Calculated properties

amorphous indium-gallium oxide (2:1 In:Ga), O atom (bonded to 3 In and 1 Ga; 3.31 Å from the defect) at an O vacancy (charge +2; the missing O was bonded to 2 In and 1 Ga; nearest metals In at 2.2 Å, In at 2.2 Å, Ga at 2.9 Å, In at 3.1 Å and Ga at 3.2 Å) / r2SCAN (remark: such values missed their lab check; a learned potential made the glass; the sign means little, as η is near 1) / nuclear quadrupole coupling constant C_Q of ¹⁷O -2.23 MHz / asymmetry parameter η of the electric field gradient tensor 0.93
the reaction Al(N(CH3)2)(Cp)* → Al(Cp)* + N(CH3)2* on Al/Ru-terminated RuAl(110) / harmonic transition-state theory on r²SCAN+rVV10//rev-vdW-DF2 (remark: the same calculation in rev-vdW-DF2 missed its lab check on barriers; an adsorbate's ring lies on the surface, and has nearly left its metal; the saddle has no imaginary mode on a rigid slab; a much lower path may exist; the slab's lower magnetic state isn't used) / log10 of the forward rate constant in s⁻¹ at 200 °C 2.8 / log10 of the forward rate constant in s⁻¹ at 300 °C 4.6 / log10 of the forward rate constant in s⁻¹ at 400 °C 5.9 / common logarithm of the rate constant of the back reaction in s⁻¹ per site, at 300 °C and unit coverages 9.7